Computed values

Compound & Symmetry & System & Method & Remark & Reciprocal of the direction-averaged inverse hole effective mass [m_0] \\
\hline
BaSrPb$_2$O$_6$ & #51 & Pmma configuration, 67% heteroatomic pairs & DFT (r2SCAN) & doubtful & 0.759 \\